Compound; Symmetry; Case; Theory; γ_surf [J/m^2]
ruthenium boride Ru2B3; P63/mmc, hexagonal; (20-23)-oriented surface; r²SCAN; 3.01
LiTaTeO6(001) slab; P-421m, tetragonal; -; r2SCAN+rVV10; 0.56